First-principles data

BaAl₂ (Imma) by DFT-PBE → magnetic moment per atom 0.00 μB/atom
BaCu2Ga (R-3m) by DFT-r2SCAN → magnetic moment per atom 0.00 μB/atom
TlZnGaS₄ (I-4) by r²SCAN+rVV10 → magnetic moment per atom 0.00 μB/atom
SmRh₂B₂C (I4/mmm) by DFT-r2SCAN (remark: 4f moments left out) → magnetic moment per atom 0.00 μB/atom
1T-platinum disulphide by r²SCAN+D4 → magnetic moment per atom 0.00 μB/atom
Zn2SnF6 (P-31m) by DFT-r2SCAN → magnetic moment per atom 0.00 μB/atom
GdNiZn (P-62m) by DFT-r2SCAN (remark: the magnetic order is undecided) → magnetic moment per atom 0.00 μB/atom
LaAc₃ (Pm-3m) by DFT-PBE → magnetic moment per atom 0.00 μB/atom
HfTi₂B₂C₂ (R3m) by DFT-PBEsol → magnetic moment per atom 0.00 μB/atom
B2 TiBe by DFT-r2SCAN → magnetic moment per atom 0.00 μB/atom
CsLaRu₄Ge₄ (P4/mmm) by DFT-PBE → magnetic moment per atom 0.00 μB/atom
CsSrH₃ (Pm-3m) by DFT-r2SCAN → magnetic moment per atom 0.00 μB/atom
Co₂Ga₃ (P-3m1) by DFT-r2SCAN (remark: the magnetic order is undecided) → magnetic moment per atom 0.26 μB/atom
α-uranic oxide (P-3m1) by DFT-r2SCAN → magnetic moment per atom 0.00 μB/atom
Ca2ScPt5B2 (P4/mbm) by DFT-r2SCAN → magnetic moment per atom 0.00 μB/atom
LiAlTe2 (I-42d) by r²SCAN+rVV10 → magnetic moment per atom 0.00 μB/atom
monoclinic GaAlO3 (C2/m) by DFT-r2SCAN → magnetic moment per atom 0.00 μB/atom
Re₂RuOs₂ (Ama2) by DFT-r2SCAN → magnetic moment per atom 0.00 μB/atom
YZrAs (P4/nmm) by DFT-PBE → magnetic moment per atom 0.00 μB/atom
HgFe₁₂O₁₃Cl₁₂ (Pm) by r²SCAN+U+rVV10 → magnetic moment per atom 0.00 μB/atom
NiGeTe (P2₁/c) by DFT-r2SCAN → magnetic moment per atom 0.00 μB/atom
PaCF (P6₃mc) by DFT-r2SCAN → magnetic moment per atom 0.00 μB/atom
Cs₂LiScBr₆ (Fm-3m) by r²SCAN+rVV10 → magnetic moment per atom 0.00 μB/atom
NaVTeO6 (Ima2) by r²SCAN+U → magnetic moment per atom 0.00 μB/atom